First-principles data

PtS6Se2Sn3 [R-3m, rhombohedral] was studied in WC (remark: doubtful: it includes the strain energy of another functional's geometry), where its energy of mixing from Sn3PtS8 and Sn3PtSe8 in the R-3m structure equals 1.922 meV/atom.